Crystal & System & Method & Remark & log10 θ$_{eq}$ of the intact molecule at 250 °C, neglecting reactions \\
\hline
bare W(110) & Mo(CO)6 adsorbed on a full inhibitor layer of trimethoxy(propyl)silane (bound by Si(nPr)(OMe)3 → SiC5H13O2* + CH2O* + ½ H2; 2.0 per nm²), less one molecule per cell,, 1.48 nm² cell, gas at 10 Pa & transition-state theory on optB88-vdW//r²SCAN+rVV10 & not checked against measurements; the reference layer relaxed to a lower form; with estimated vibrations & -6.5 \\
bare Ru(0001) slab & pentakis(dimethylamido)tantalum adsorbed on a full inhibitor layer of butanethiol (bound by BuSH → C4H9S* + ½ H2; 5.7 per nm²), 1.57 nm² cell, gas at 10 Pa & transition-state theory on optB88-vdW//r²SCAN+rVV10 & not checked against measurements; with estimated vibrations & -8.1 \\
Si(100)-(2×1) with one Si–NH$_{2}$ and one Si–H per dimer and all Si–NH$_{2}$ sites along the same edge of the row & butanethiol adsorbed, 1.18 nm² cell, gas at 10 Pa & transition-state theory on rev-vdW-DF2//r²SCAN+rVV10 & not checked against measurements & -8.1 \\
amorphous MoO$_{3}$ with 4.1 OH/nm² (model of the native oxide on Mo) & trimethoxy(propyl)silane adsorbed, 1.46 nm² cell, gas at 10 Pa & transition-state theory on ωB97M-V//r²SCAN+rVV10 & not checked against measurements; one patch of a glass that a learned potential made & -6.3 \\